- HfO2 (Pca21), Sc on Hf's site, charge 0, spin 1/2, about C1 symmetry, nucleus: O with 1 Sc at 2.16 Å and 2 Hf at 2.24 to 2.25 Å, with the most spin: hybrid DFT (HSE06) (remark: a lower, rearranged state exists; the electron may be partly the host's own) net p-electron spin within the atom's projector augmented-wave sphere 0.662 electrons
- aluminium nitride, defect pair of substitutional Sc on the Al site and substitutional Si on the Al site, charge 0, spin 1/2, about C1 symmetry, nucleus: N with 4 Al at 1.86 to 1.90 Å, 3.58 Å from the atom with the most spin: hybrid DFT (HSE06) net p-electron spin within the atom's projector augmented-wave sphere 0.026 electrons
- α-Al2O3 (R-3c), N on O's site next to Zn on Al's site, charge +1, spin 1/2, about C1 symmetry, nucleus: O with 3 Al at 1.83 to 1.94 Å and 1 Zn at 2.01 Å, 2.99 Å from the atom with the most spin: hybrid DFT (HSE06) (remark: this charge is never the stable one) net p-electron spin within the atom's projector augmented-wave sphere 0.022 electrons